| formula | symmetry | theory | result |
|---|---|---|---|
| CdBa₂As₂ | Cmc2₁ | DFT-HSE06 | computed lowest direct bandgap 1.02 eV |
| Cs2HgPdF6 | I4/mmm | DFT-r2SCAN | crystal density 5.89 g cm⁻³; E_hull (compound itself excluded from the hull) 12 meV per atom; cohesive energy per atom 3.28 eV/atom |